When beta-InSe (P63/mmc) is calculated with HSE06+D3, the formation enthalpy is -0.6 eV/atom. Experimentally, InSe (rhombohedral, R3m) has a formation enthalpy of -118 kJ/mol (298 K).

We ran r2SCAN meta-GGA on Sc2ZrN3 (Immm) and found that its polarization contrast in reflectance at 633 nm is 24 points, its mean interband contribution to Im ε between 800 and 2500 nm is 0.8, its spectrally averaged (700–1350 nm) volume-normalised absorption of a small nanosphere in water is 31.78 μm² per μm³ and its spectrally averaged (400–700 nm) volume-normalised absorption of a small nanosphere in water is 13.0 μm² per μm³.

When Sc₄Mg₃Cu (P4/mmm) is calculated with r2SCAN meta-GGA, the computed energy gap is 0.0 eV.

We ran r2SCAN meta-GGA on Ca₄TeSe₃ (R3m) and found that its magnetic moment is 0.0 μB per atom.